{"formula": "MgAl2HfN4", "sg": "Pc", "xc": "r2SCAN", "volume per atom [Å³/atom]": 12.0}
{"formula": "TaNb2B2", "sg": "P4/mbm", "case": "(111) surface", "xc": "r2SCAN", "E_surf [J m-2]": 3.32}
{"formula": "Sn3Zn4O10", "sg": "No. 113", "xc": "r2SCAN", "G-modulus [GPa]": 68, "elastic modulus [GPa]": 178}
{"formula": "tetragonal strontium molybdate", "xc": "r²SCAN with the gap of HSE06, with independent particles", "maximum principal long-wavelength index of refraction": 1.97, "E0 (Wemple-DiDomenico model) [eV]": 9.1}
{"formula": "WPb3N4", "sg": "No. 217", "xc": "HSE06", "calculated smallest direct band-gap energy Eg,dir [eV]": 1.87}
{"formula": "FeSbTe(11-1) slab", "sg": "No. 14", "xc": "r2SCAN", "WF [eV]": 4.75}
{"formula": "GeSiAs2", "sg": "No. 8", "xc": "r2SCAN", "volume per atom [Å³/atom]": 24.6}
{"formula": "GeAsTe3", "sg": "No. 11", "xc": "r²SCAN+rVV10", "density [g/cm³]": 6.15, "energy relative to competing phases [meV atom⁻¹]": 52, "E_coh per atom [eV per atom]": 2.91, "electronic DOS g(EF) [per eV per atom]": 0.35}
{"formula": "YSc2Al9", "sg": "P4/mmm", "case": "element: H", "xc": "r2SCAN", "calculated bandgap of the H-filled structure [eV]": 0.00}
{"formula": "TiV2B4", "sg": "Immm", "xc": "r2SCAN", "electrical resistivity due to phonon scattering at 300 K along the least resistive direction [micro-ohm cm]": 9.94, "electrical resistivity anisotropy ratio (max/min)": 1.18, "r2SCAN electron-phonon resistivity at 77 K in the Ziman approximation [micro-ohm cm]": 0.41, "r2SCAN phonon-limited TCR at 300 K [% per K]": 0.509, "Drude relaxation time at 300 K (r2SCAN) [fs]": 40.1, "unscreened plasma frequency ωp from the r²SCAN functional [eV]": 3.33}
{"formula": "silicon disulfide", "sg": "No. 98", "xc": "HSE06", "heat of formation [eV per atom]": -0.72, "lab value": "SiS2 (Ibam): formation enthalpy -250.6 kJ/mol (298 K)"}
{"formula": "ReP", "sg": "No. 187", "xc": "r2SCAN", "heat of formation [eV per atom]": -0.15}
{"formula": "HfTiO4", "sg": "I41/amd", "xc": "PBE0", "remark": "without LO-TO splitting", "maximum zone-center phonon frequency (no LO-TO splitting) [cm-1]": 940}
{"formula": "Bi6Ba5O18", "sg": "No. 1", "xc": "r2SCAN", "volume per atom [Å³/atom]": 15.9}
{"formula": "AlZnGeN3", "sg": "No. 21", "xc": "r2SCAN", "heat of formation [eV per atom]": -0.73}
{"formula": "Nb3O7F", "sg": "No. 8", "xc": "HSE06", "heat of formation [eV per atom]": -2.78}
{"formula": "Mo3Sb5Te2", "sg": "No. 139", "case": "temperature: 600, bands: hse06, carriers: holes, doping: 19", "xc": "AMSET without the carriers' screening of phonons (r²SCAN's bands fitted to HSE06's, with spin-orbit coupling)", "p-type Seebeck coefficient S (10¹⁹ cm⁻³, 600 K, AMSET) [μV K⁻¹]": 406, "AMSET power factor S²σ at optimal hole doping at 600 K [μW/(cm K²)]": 31.4, "p-type PF_max (AMSET, best axis, 600 K) [μW/(cm K²)]": 44.9, "AMSET peak σS² along the most favorable axis divided by σS² along the least favorable axis at equal p-type doping and 600 K": 1.8, "dimensionless figure of merit at 600 K, optimized over hole concentration, for an assumed phonon thermal conductivity": 0.82}
{"formula": "Fe2Ca2N3", "sg": "No. 12", "xc": "r2SCAN", "magnetic moment per atom [μ_B/atom]": 0.00}
{"formula": "NaAlO2", "sg": "P21/c", "xc": "PBEsol", "G-modulus [GPa]": 29, "elastic modulus [GPa]": 77}
{"formula": "Pd9Ti7Sb9", "sg": "No. 5", "xc": "r2SCAN", "electron velocity at the Fermi level [10⁵ m/s]": 1.25}
{"formula": "Zn3TlRbO4", "sg": "No. 5", "case": "temperature: 300", "xc": "r2SCAN", "κL along c at 300 K (r2SCAN-BTE) [W/m·K]": 1.67}
{"formula": "KNaRuOsO6", "sg": "R-3", "xc": "r²SCAN+rVV10", "elastic modulus [GPa]": 93}
{"formula": "CuLaO3", "sg": "No. 14", "xc": "r²SCAN+U", "bulk modulus K [GPa]": 92}
{"formula": "In3Rh2", "sg": "No. 164", "case": "without spin polarization", "xc": "r2SCAN", "density [g/cm³]": 9.52, "E_coh per atom [eV per atom]": 4.06, "electronic DOS g(EF) [per eV per atom]": 0.637}
{"formula": "Ge4Te5", "sg": "No. 164", "xc": "r2SCAN", "density [g/cm³]": 5.88, "energy relative to competing phases [meV atom⁻¹]": 36, "E_coh per atom [eV per atom]": 3.01, "electronic DOS g(EF) [per eV per atom]": 0.35}
{"formula": "AlGaCu2Se4", "sg": "No. 121", "xc": "r2SCAN", "heat of formation [eV per atom]": -0.65}
{"formula": "V2GaC", "sg": "P63/mmc", "xc": "r2SCAN", "heat of formation [eV per atom]": -0.59}
{"formula": "ZnRb4P2", "sg": "No. 166", "xc": "r²SCAN+rVV10", "volume per atom [Å³/atom]": 37.5}
{"formula": "NbTiC2", "sg": "No. 166", "xc": "r2SCAN", "current spin polarization P (majority minus minority) [%]": 0.00, "lowest Drude plasma frequency in any crystal direction [eV]": 5.80, "free-carrier plasma frequency along the direction where it is highest [eV]": 6.03, "resistivity × mean free path (ρλ) [10⁻¹⁶ Ω m²]": 10.1, "ρ × λ (best axis) [10⁻¹⁶ Ω m²]": 9.5, "ρλ along the worst axis [10⁻¹⁶ Ω m²]": 10.3}
{"formula": "calcium polonide", "sg": "No. 225", "xc": "HSE06", "calculated smallest direct band-gap energy Eg,dir [eV]": 2.41, "calculated band gap in the presence of spin-orbit coupling [eV]": 1.26, "density [g/cm³]": 5.92, "energy relative to competing phases [meV atom⁻¹]": -453, "lab value": "density 6.04 g/cm³ (halite type)"}
{"formula": "Pd5RbSb3", "sg": "No. 63", "xc": "r2SCAN", "magnetic moment per atom [μ_B/atom]": 0.00}
{"formula": "HfPd2S6", "sg": "No. 156", "xc": "r²SCAN+rVV10", "heat of formation [eV per atom]": -0.76}